Within HSE12, neutral v_C (site 1 of 2) in Al₃Ta₂Hf₄C₃ [#15] (periodic cell with 24 atoms) is found to have a density of states within about 0.4 eV of the Fermi level of 0.312 states/eV per atom.